Calculated properties

Within HSE06, O_i near the a-ZrO₂/a-Al₂O₃ interface (interface 2, 4.4 Å into a-ZrO₂, charge +2: bonded to 2 O + 1 Zr, charge -2: bonded to 3 Zr) (remark: one site in one model; a metastable level; this method missed its lab check) is found to have a 0/-1 trap level above the valence band edge of amorphous ZrO₂ of 2.03 eV, a separation between the amorphous ZrO₂ conduction-band edge and the 0/-1 trap level, E_C − E_t of 3.04 eV, a 0/-1 trap level above the valence band edge of amorphous Al₂O₃ of 1.65 eV and a separation between the amorphous Al₂O₃ conduction-band edge and the 0/-1 trap level, E_C − E_t of 3.79 eV.